crystal; space group; case; method; remark; energy of formation [eV/atom]
CuSiAsS; R3m; -; PBEsol; -; -0.30
trigonal HfTi2Te6; P-31m; -; LDA; doubtful: it includes the strain energy of another functional's geometry; -0.72
orthorhombic Al2VO5; Cmcm; -; PBEsol; -; -2.79
tetragonal CaRh2Al2; P4/mbm; -; r²SCAN; -; -0.84
rhombohedral ordered Mn3Si1.5Ge0.5; R3m; -; r²SCAN; -; -0.13
hexagonal MgScAu2Si2; P-6m2; -; HSE06; doubtful: it includes the strain energy of another functional's geometry; -0.61
monoclinic ScSbSeTe2; C2/m; -; rVV10; -; -0.79
SrCaScCuO6; F-43m; -; MS2; doubtful: it includes the strain energy of another functional's geometry; -2.10
monoclinic Nb2Mo3S7Se3; Cm; two-dimensional crystal, 1 layer; optB88-vdW; doubtful: it includes the strain energy of another functional's geometry; -0.93
Ba2MgSeO6; Fm-3m; -; PBEsol; -; -2.15
monoclinic LaY5N6; C2/m; -; HSE06; doubtful: it includes the strain energy of another functional's geometry; -1.79
Hf3Pt2Ag3; P-62m; -; HSE06; -; -0.59
trigonal BaSrPt2Ga2; P-3m1; -; optB88-vdW; doubtful: it includes the strain energy of another functional's geometry; -0.85
tetragonal Zr2Pt2GaBi; I-42d; -; LDA; doubtful: it includes the strain energy of another functional's geometry; -0.89
Fe4Co3PtNi2; Amm2; -; r²SCAN; doubtful: it includes the strain energy of another functional's geometry; -0.08
MgLaNi2P2; P-3m1; -; r²SCAN; -; -0.96